Simulation summary

crystal & system & theory & remark & solute binding energy relative to a substitutional site in bulk MoSi₂, negative if bound [eV] \\
\hline
MoSi₂ (C11b), (112)[11̄0] symmetric tilt GB, Ta on Si site & one solute per 0.82 nm² of GB, occupying the most loosely packed Si site & r2SCAN & not checked against measurements & -0.75 \\